Computed values

With r2SCAN+rVV10 shifted to the HSE06 gap, we obtain for C16H17NO4 [P21] an absorption threshold for vertical transitions at α = 1 μm⁻¹ of 4.58 eV, a calculated absorption onset relative to the band gap of 0.06 eV, an absorption threshold for vertical transitions at α = 10 μm⁻¹ of 4.81 eV, an absorption coefficient at 589 nm from direct transitions of 0.00 per μm and an ideal solar cell efficiency for a 0.5 μm thick absorber with direct absorption only of 0.0 %.
Calculations on monoclinic TlNiFe$_{2}$Cl$_{8}$ [Cm, No. 8] with r2SCAN+U+rVV10 yield a m$_{e}$*[010] of 9.6 m₀ and an electron mass parallel to the a-axis of 11 m₀.
Calculations on monoclinic CsKMgBr$_{4}$ [P2$_{1}$/m, No. 11] with hybrid DFT (HSE06) yield a calculated E$_{g}$^dir of 5.40 eV and a calculated energy gap including spin-orbit interaction of 5.34 eV.
With r2SCAN+rVV10, we obtain for monoclinic Rb$_{2}$Ag$_{2}$PdCl$_{6}$ [C2/m, No. 12] a m$_{e}$*[010] of 1.4 m₀ and an electron mass parallel to the c-axis of 11 m₀.
With DFT (r2SCAN), we obtain for monoclinic Na$_{3}$PdO$_{4}$ [P2/c, No. 13] a ρλ product along the least favorable axis of 61.6 ×10⁻¹⁶ Ω m² and a spin polarization P of the electric current of -100 %.
Calculations on SmMo6Se8 [R-3] with DFT (r2SCAN) yield a reflectance at 450 nm of 43 %, a reflectance at 550 nm of 43 %, a reflectance at 633 nm of 44 % and a reflectance at 650 nm of 44 %.
Calculations on orthorhombic K$_{2}$VAs$_{2}$ [Ibam, No. 72] with r2SCAN+rVV10 yield an electron mass parallel to the c-axis of 0.11 m₀, a m$_{e}$*[010] of 3.8 m₀ and an electron mass parallel to the a-axis of 13 m₀.
Calculations on orthorhombic BaCuAsS$_{3}$ [Pbam, No. 55] with hybrid DFT (HSE06) yield a calculated band-gap energy of 2.26 eV.
With DFT (r2SCAN), we obtain for SrCaRuO4 [I4mm] a mean Sr Bader volume of 15.9 Å³, a mean Ca Bader volume of 12.5 Å³, a mean Ru Bader volume of 10.0 Å³ and a mean O Bader volume of 13.4 Å³.
Calculations on MgIr4Ge6 [I-42m] with DFT (r2SCAN) yield a second-order elastic constant C$_{11}$ of 289 GPa, a second-order elastic constant C$_{12}$ of 99.6 GPa, a second-order elastic constant C$_{13}$ of 104 GPa, a second-order elastic constant C$_{33}$ of 299 GPa, a second-order elastic constant C$_{44}$ of 84.8 GPa and a second-order elastic constant C$_{66}$ of 44.2 GPa.
Calculations on monoclinic TlPtH$_{2}$Cl$_{8}$ [C2/m, No. 12] with r2SCAN+rVV10 yield an electron effective mass for density of states calculations of 9.7 m₀, an effective DOS N$_{c}$ (T = 300 K) of 7.6e+20 per cm³, an energy distance to the next-lowest conduction band with the same spin orientation of 0.86 eV, a hole mass of 11 m₀, a m*$_{DOS}$,h of 7.7 m₀ and an effective density of states at the valence band edge at 300 K of 5.4e+20 per cm³.
Calculations on Rb3Ca2PbF9 [P-3m1] with DFT (r2SCAN) yield an energy above hull (E$_{hull}$) of 28 meV atom⁻¹, a cohesive energy of 4.50 eV atom⁻¹, a density of 4.16 g/cm3 and a formation energy per atom including spin-orbit coupling of -3.331 eV atom⁻¹.
Calculations on monoclinic CsLaW$_{2}$O$_{8}$ [C2/c, No. 15] with r2SCAN shifted to the HSE06 gap yield an absorption threshold for vertical transitions at α = 1 μm⁻¹ of 5.41 eV, a calculated absorption onset relative to the band gap of 0.13 eV, an absorption threshold for vertical transitions at α = 10 μm⁻¹ of 5.55 eV, an absorption coefficient at 589 nm from direct transitions of 0.00 per μm and an ideal solar cell efficiency for a 0.5 μm thick absorber with direct absorption only of 0.0 %.
Calculations on rhombohedral Ce$_{2}$SeBr$_{2}$ [R$\bar{3}$m, No. 166] with r2SCAN+rVV10 yield a formation energy from the elements of -2.04 eV atom⁻¹.
With DFT (r2SCAN), we obtain for tetragonal Ca$_{4}$Pd$_{3}$Pt [P4/mmm, No. 123] a Ca-3d N(E$_{F}$) per eV per Ca atom of 0.21, a Pd-4d N(E$_{F}$) per eV per Pd atom of 0.13 and a Pt-5d N(E$_{F}$) per eV per Pt atom of 0.15.
Calculations on orthorhombic YZr$_{2}$Cu$_{4}$Ge$_{4}$ [Immm, No. 71] with DFT (r2SCAN) yield a mean atomic volume of 16.3 Å3/atom.